formula	space group	functional	result	lab value
6H-carborundum	-	a calculation of effective masses (r²SCAN on HSE06's structure, without spin-orbit coupling)	magnitude of the exchange splitting of the conduction band edge 0.00 eV; splitting between the lowest and next conduction bands at the conduction band minimum 0.22 eV; minimum splitting between the top two valence bands near the VBM 0.00 eV; lowest hole effective mass in any crystal direction 1.19 m₀; largest principal effective mass of holes 1.21 m₀; magnitude of the exchange splitting of the valence band edge 0.00 eV	hole mass 1 m_e (6H, p-type, Hall measurements)
(111) Sr8Ni surface	Fm-3m	r2SCAN	workfunction 2.61 eV	-